[LAK on r2SCAN geometries] low-density a-InGaZnO₄ (ρ = 5.53 g/cm³), Ga atom (bonded to 4 O; 2.89 Å from the defect) at an O vacancy (charge +2; the missing O was bonded to 2 Ga and 2 Zn; nearest metals Zn at 2.1 Å, Ga at 2.3 Å, Ga at 2.4 Å, Zn at 2.4 Å and Ga at 2.9 Å) (remark: such values missed their lab check; a learned potential made the glass): ⁷¹Ga C_Q = -20.2 MHz